{"formula": "Al₂CoIr", "sg": "P4/mmm", "case": "Ga_Al, 25% Ga-doped", "xc": "PBE", "remark": "doubtful: the average over energy may be far from the value at the Fermi level itself, and can even change the other way", "density of states within about 0.4 eV of the Fermi level [states/eV per atom]": 0.332}
{"formula": "TiCrN2", "sg": "P4/mmm", "case": "neutral N interstitial, 32-atom cell", "xc": "PBE", "density of states within about 0.4 eV of the Fermi level [states/eV per atom]": 0.519, "spin polarisation near the Fermi level [%]": 11.31, "net spin moment of the cell [μB]": 11.94, "largest spin moment on one atom [μB]": 1.662}
{"formula": "ReHfSi", "sg": "P6̄2m", "case": "Ga_Si (9-fold site), 16.7% Ga-doped", "xc": "LDA", "density of states within about 0.4 eV of the Fermi level [states/eV per atom]": 0.418}
{"formula": "NiLaSi", "sg": "I4₁md", "case": "-1.5% biaxial strain in the (001) plane, indexed on the ordered cell", "xc": "PBEsol", "density of states within about 0.4 eV of the Fermi level [states/eV per atom]": 0.790}